DFT results

At the PET-OMat-S (machine-learned potential) level, orthorhombic ordered Ta1.5Nb1.5Si2 (No. 38) (+1.6% (001) biaxial strain) shows an energy relative to the unstrained structure of 8.236 meV per atom and an average in-plane stress (tensile positive) of 5.069 GPa. At the GGA-PBE level, tetragonal SnZrSe4 (No. 82) (+2% (001) biaxial strain) shows a hole eff. mass (directional harmonic avg.) of 0.992 m0, an energy relative to the unstrained structure of 0.282 meV per atom and an average in-plane stress (tensile positive) of 0.139 GPa. At the GGA-PBEsol level, orthorhombic ordered GaP0.25As0.75 (No. 25) shows a cell volume per atom of 22.0 Å³ per atom. At the GGA-PBEsol level, In2GaAlS6 (Cm) (+3% biaxial strain in the (010) plane) shows a unit cell dimension a of 13.42 Å, a b-axis lattice constant of 3.628 Å, a c of 10.30 Å, a crystal density of 3.756 g/cm3, an avg. NN distance r_NN of 2.410 Å and a smallest first-neighbour distance of indium of 2.486 Å. At the rev-vdW-DF2 level, monoclinic AlB3N4 (No. 6) (ε_[100] = -2%, uniaxial) (remark: doubtful) shows a hole eff. mass (directional harmonic avg.) of 0.984 m0. According to GGA-PBEsol, MAX-phase Mo2GaC (-2.4% (11-20) biaxial strain) has a cell volume per atom of 12.7 Å³ per atom. According to TPSS, trigonal HfZr2N3 (No. 164) has a DOS near E_F (about ±0.2 eV) of 0.310 states/eV per atom. At the r²SCAN level, NiW (P4/mmm) (on the lattice of NiFe) shows a net spin moment of 0.00 μ_B/atom.